In the lab, MnSe2 (P-3m1) shows a saturation moment per atom of 1.3 μB (monolayer, film, approximate, MBE-grown on GaSe-seeded GaAs). At the revPBE level, pyrite-type MnSe2 [Pa-3] (remark: in its own antiferromagnetic order) shows a net magnetic moment of 0.00 μB per atom.

Measurements on NaF (Fm-3m) find an electronic permittivity of 1.758 (at 589 nm, at sodium D line, not extrapolated to infinite wavelength). At the revPBE+D3 level, rock-salt NaF [Fm-3m] shows an electronic permittivity of 1.85.